Simulation summary

We ran HSE06 on a neutral F vacancy (site 2 of 3) in a sheet of AuCoF6 (32-atom cell) and found that its calculated widest DOS gap near the Fermi level EF is 2.108 eV, its calculated energy of the lowest unoccupied state relative to the highest occupied state is 0.852 eV, its net spin magnetisation per cell is 15 μ_B and its maximum local spin moment is 3.140 μ_B.
We ran r2SCAN on ordered AlP₀.₂Sb₀.₈ in R3m and found that its calculated widest DOS gap near the Fermi level EF is 0.690 eV and its calculated energy of the lowest unoccupied state relative to the highest occupied state is 0.690 eV.